First-principles data

| formula | case | method | remark | result |
|---|---|---|---|---|
| aqueous cleavage of the Si-O bond of Si(OH)2F-OH by HO2⁻ (keeping its O-O bond) | associative attack at 1 molar etchant, with 3 more water molecules included explicitly | r2SCAN-D4/SMD//B3LYP-D4 | this method missed its lab check | Gibbs free energy of the reactant complex relative to the separated reactants at 25 °C -24.9 kJ/mol; G_rel of the 1st TS (forming Si–O bond, 25 °C, zero at separated reactants) 3.1 kJ/mol; G(adduct intermediate) − G(separated reactants) at 25 °C -21.7 kJ/mol; free energy of the second transition state (Si–O bond breaking and hydrogen transfer) with respect to the isolated reactants at 25 °C 29.7 kJ/mol; relative free energy of the product complex (PC) at 25 °C, with the sum of the isolated reactants set to zero -9.0 kJ/mol |
| cuprite (copper(I) oxide) | Na_Cu-Zn_Cu complex, most favourable atomic arrangement for each defect charge | DD-r2SCAN | not checked against measurements | relaxation volume ΔV_rel of the -1 charge state, Fermi energy at the valence band edge 4.0 Å3; trace of the relaxation volume tensor for q = -1, EF at the CBM 0.7 Å3; lowest (most negative or least positive) strain derivative of the formation energy among defect orientations, (001) biaxial tension, charge state -1, Fermi level at the valence band maximum -16 meV/%; upper bound over defect orientations of the formation energy change per unit tensile biaxial strain in the (001) plane, charge -1, Fermi level at VBM -3 meV/%; minimum ∂E_form/∂ε over orientations, uniaxial tension along [110] with lateral relaxation, charge state -1, Fermi level at Ev -14 meV/%; upper limit over orientations of the formation energy vs. tensile strain slope, uniaxial stress along [110], charge -1, Fermi energy at the valence band edge 5 meV/% |